Calculated properties

LiSrMgAu₂ (I4̄m2, no. 119)
functional: r²SCAN
number of 5d electrons per gold atom in filled states: 9.9
mean energy of the filled gold 5d states measured from the Fermi level: -4.78 eV

CdGe₂O₅ (P1̄, no. 2)
functional: r²SCAN
number of 2p electrons per oxygen atom in filled states: 5.1
oxygen 2p band centre (filled states only, valence band top at zero): -2.74 eV

Bi₂(SO₄)₃ (R3̄, no. 148)
functional: r²SCAN
number of 2p electrons per oxygen atom in filled states: 4.9
oxygen 2p band centre (filled states only, valence band top at zero): -2.92 eV

KAcO₂ (R3̄m, no. 166)
functional: r²SCAN
number of 2p electrons per oxygen atom in filled states: 4.9
oxygen 2p band centre (filled states only, valence band top at zero): -0.99 eV

Rb₃CeY₂O₆ (C2/m, no. 12)
functional: r2SCAN+U
number of 4p electrons per rubidium atom in filled states: 5.9
rubidium 4p band centre (filled states only, valence band top at zero): -13.00 eV
number of 5d electrons per cerium atom in filled states: 1.2
cerium 5d band centre (filled states only, valence band top at zero): -4.55 eV
number of 4f electrons per cerium atom in filled states: 1.2
cerium 4f band centre (filled states only, valence band top at zero): -0.44 eV

Rb₃Np₃SnSe₈ (P2/m, no. 10)
functional: r2SCAN+rVV10
number of 4p electrons per rubidium atom in filled states: 6.0
mean energy of the filled rubidium 4p states measured from the Fermi level: -11.53 eV
number of 6d electrons per neptunium atom in filled states: 2.0
number of 5f electrons per neptunium atom in filled states: 4.1
mean energy of the filled neptunium 5f states measured from the Fermi level: -0.88 eV
number of 5s electrons per tin atom in filled states: 1.6

AgV₂S₄ (P3m1, no. 156)
functional: r2SCAN+rVV10
number of 4d electrons per silver atom in filled states: 9.8
mean energy of the filled silver 4d states measured from the Fermi level: -4.65 eV
number of 3d electrons per vanadium atom in filled states: 3.9
mean energy of the filled vanadium 3d states measured from the Fermi level: -2.47 eV
number of 3p electrons per sulfur atom in filled states: 4.5
mean energy of the filled sulfur 3p states measured from the Fermi level: -3.78 eV

C₆H₇NO₂S (Pc, no. 7)
functional: r2SCAN+rVV10
number of 2p electrons per carbon atom in filled states: 2.9
carbon 2p band centre (filled states only, valence band top at zero): -4.03 eV
number of 1s electrons per hydrogen atom in filled states: 0.6
hydrogen 1s band centre (filled states only, valence band top at zero): -5.61 eV
number of 2p electrons per oxygen atom in filled states: 4.8
oxygen 2p band centre (filled states only, valence band top at zero): -3.07 eV

CuCr(PO₄)₂ (P2₁/m, no. 11)
functional: r2SCAN+U
number of 2p electrons per oxygen atom in filled states: 5.0
oxygen 2p band centre (filled states only, valence band top at zero): -3.50 eV

Rb₂GeBr₂F₄ (I4/mmm, no. 139)
functional: r2SCAN+rVV10
number of 4p electrons per rubidium atom in filled states: 6.0
rubidium 4p band centre (filled states only, valence band top at zero): -8.00 eV
number of 4s electrons per germanium atom in filled states: 0.7
germanium 4s band centre (filled states only, valence band top at zero): -7.58 eV
number of 4p electrons per germanium atom in filled states: 0.9
germanium 4p band centre (filled states only, valence band top at zero): -4.22 eV

NaLaHgF₆ (P3, no. 143)
functional: r²SCAN
number of 2p electrons per fluorine atom in filled states: 5.6
fluorine 2p band centre (filled states only, valence band top at zero): -1.38 eV

Na₅MnO₄ (Pmn2₁, no. 31)
functional: r2SCAN+U
number of 3d electrons per manganese atom in filled states: 5.0
manganese 3d band centre (filled states only, valence band top at zero): -3.13 eV
number of 2p electrons per oxygen atom in filled states: 5.3
oxygen 2p band centre (filled states only, valence band top at zero): -2.26 eV

Y₄C₂Sb (Cmcm, no. 63)
functional: r²SCAN
number of 4d electrons per yttrium atom in filled states: 1.9
number of 2p electrons per carbon atom in filled states: 3.4
mean energy of the filled carbon 2p states measured from the Fermi level: -1.57 eV
number of 5s electrons per antimony atom in filled states: 1.5
mean energy of the filled antimony 5s states measured from the Fermi level: -9.57 eV
number of 5p electrons per antimony atom in filled states: 3.9

CsMo₃I₃Cl₄ (P3̄1c, no. 163)
functional: r2SCAN+U+rVV10
number of 3p electrons per chlorine atom in filled states: 5.2
chlorine 3p band centre (filled states only, valence band top at zero): -4.45 eV

PbO (Fmm2, no. 42)
functional: r2SCAN+rVV10
number of 6s electrons per lead atom in filled states: 1.7
lead 6s band centre (filled states only, valence band top at zero): -6.03 eV
number of 6p electrons per lead atom in filled states: 1.2
lead 6p band centre (filled states only, valence band top at zero): -2.57 eV
number of 2p electrons per oxygen atom in filled states: 4.9
oxygen 2p band centre (filled states only, valence band top at zero): -2.29 eV

TlCoS₄ (P1̄, no. 2)
functional: r2SCAN+rVV10
number of 6s electrons per thallium atom in filled states: 1.8
thallium 6s band centre (filled states only, valence band top at zero): -4.93 eV
number of 6p electrons per thallium atom in filled states: 1.1
number of 3d electrons per cobalt atom in filled states: 7.7
cobalt 3d band centre (filled states only, valence band top at zero): -1.92 eV
number of 3p electrons per sulfur atom in filled states: 4.3

Y₅Ni₂Te (I4/mcm, no. 140)
functional: r²SCAN
number of 4d electrons per yttrium atom in filled states: 2.2
mean energy of the filled yttrium 4d states measured from the Fermi level: -1.72 eV
number of 3d electrons per nickel atom in filled states: 8.8
mean energy of the filled nickel 3d states measured from the Fermi level: -1.93 eV
number of 5s electrons per tellurium atom in filled states: 1.6
mean energy of the filled tellurium 5s states measured from the Fermi level: -12.67 eV

Y₂Pt₆Sn (C2/m, no. 12)
functional: r²SCAN
number of 5p electrons per tin atom in filled states: 2.7
mean energy of the filled tin 5p states measured from the Fermi level: -4.53 eV

Hf3Ni2CuZn3 (P-62m)
functional: r²SCAN
number of 5d electrons per hafnium atom in filled states: 3.4
mean energy of the filled hafnium 5d states measured from the Fermi level: -2.38 eV
number of 3d electrons per nickel atom in filled states: 8.8
mean energy of the filled nickel 3d states measured from the Fermi level: -2.41 eV
number of 3d electrons per copper atom in filled states: 9.7
mean energy of the filled copper 3d states measured from the Fermi level: -3.46 eV

Sr₂ZrIrO₆ (I4/m, no. 87)
functional: r²SCAN
number of 4d electrons per zirconium atom in filled states: 2.0
mean energy of the filled zirconium 4d states measured from the Fermi level: -4.87 eV
number of 5d electrons per iridium atom in filled states: 6.7
mean energy of the filled iridium 5d states measured from the Fermi level: -3.71 eV
number of 2p electrons per oxygen atom in filled states: 5.1
mean energy of the filled oxygen 2p states measured from the Fermi level: -4.12 eV

Sr6P2NCl3 (C2/m)
functional: r2SCAN+rVV10
number of 3p electrons per phosphorus atom in filled states: 5.0
phosphorus 3p band centre (filled states only, valence band top at zero): -0.60 eV
number of 2p electrons per nitrogen atom in filled states: 4.9
nitrogen 2p band centre (filled states only, valence band top at zero): -0.61 eV
number of 3p electrons per chlorine atom in filled states: 5.8
chlorine 3p band centre (filled states only, valence band top at zero): -5.02 eV

RbNH₂SO₃ (Pbca, no. 61)
functional: r²SCAN
number of 4p electrons per rubidium atom in filled states: 6.0
rubidium 4p band centre (filled states only, valence band top at zero): -8.32 eV
number of 2p electrons per nitrogen atom in filled states: 4.3
nitrogen 2p band centre (filled states only, valence band top at zero): -4.01 eV
number of 1s electrons per hydrogen atom in filled states: 0.5
hydrogen 1s band centre (filled states only, valence band top at zero): -6.78 eV

SrGa₂SiO₆ (C2/c, no. 15)
functional: r²SCAN
number of 4s electrons per gallium atom in filled states: 0.5
gallium 4s band centre (filled states only, valence band top at zero): -5.77 eV
number of 4p electrons per gallium atom in filled states: 0.8
gallium 4p band centre (filled states only, valence band top at zero): -3.34 eV
number of 3p electrons per silicon atom in filled states: 0.9
silicon 3p band centre (filled states only, valence band top at zero): -4.21 eV

ZrTiSbP (P6₃mc, no. 186)
functional: r²SCAN
number of 5p electrons per antimony atom in filled states: 3.6
mean energy of the filled antimony 5p states measured from the Fermi level: -2.93 eV
number of 3p electrons per phosphorus atom in filled states: 3.8
mean energy of the filled phosphorus 3p states measured from the Fermi level: -4.03 eV